{"formula": "hexagonal LuAgSi", "sg": "P-62m, No. 189", "xc": "DFT-r2SCAN", "average Lu Bader charge [e]": 1.63, "average Ag Bader charge [e]": -0.54, "average Si Bader charge [e]": -1.09}
{"formula": "rhombohedral La8Ir3PdTe4", "sg": "R-3m, No. 166", "xc": "r2SCAN+rVV10", "average La Bader charge [e]": 1.51, "average Ir Bader charge [e]": -1.87, "average Pd Bader charge [e]": -1.47, "average Te Bader charge [e]": -1.26}
{"formula": "Ba2Sb3", "sg": "P21/c", "xc": "r2SCAN+rVV10", "average Ba Bader charge [e]": 1.29, "average Sb Bader charge [e]": -0.86}
{"formula": "orthorhombic Mg5HfAu6", "sg": "Immm, No. 71", "xc": "DFT-r2SCAN", "average Mg Bader charge [e]": 1.62, "average Hf Bader charge [e]": 1.82, "average Au Bader charge [e]": -1.65}